Computed values

r2SCAN ΔSCF on r2SCAN+rVV10 geometries predicts that a surface Ir atom (bonded to 9 Ir, and to N of the adsorbate; 1.1 Å below the adsorbate-free surface's top heavy atom) beside intact adsorbed tBuNH2 on Ir(111) with a quarter monolayer of O adsorbed at fcc hollows in a (2×2) pattern (coverage 0.98 per nm²) (remark: its lab check passed, but had no case like this) has a binding energy of the Ir 4f7/2 photoemission line (zero at the Fermi level, calibrated using one measured line) of 60.48 eV, an Ir 4f7/2 relative binding energy (substrate line set to zero) of -0.33 eV, an initial-state contribution to the Ir 4f7/2 core-level shift relative to the substrate peak of -0.43 eV and a final-state contribution to the Ir 4f7/2 core-level shift relative to the substrate peak of 0.10 eV.